low-density amorphous InGaZnO4 (5.53 g/cm³), O atom (bonded to 2 In, 1 Ga and 2 Zn; to 1 In, 1 Ga and 2 Zn without the defect; 2.51 Å from the defect) at an O vacancy holding one H (charge -1; as H on metal; the missing O was bonded to 3 In and 1 Ga; nearest metals Ga at 2.0 Å, In at 2.2 Å, In at 2.3 Å, In at 2.7 Å and In at 3.0 Å); r²SCAN (remark: not checked against measurements; a learned potential made the glass; metals trap two of the electrons, and in HSE06 such forms are almost never as stable as charge +1; without the cell's charged background, about 0.2 eV higher per unit of positive charge; with the core hole its sign may differ); initial-state O 1s core-level binding energy shift relative to the O average in the defect-free film -0.35 eV; ΔEB(O 1s, initial state) with respect to the same site in the defect-free cell -0.13 eV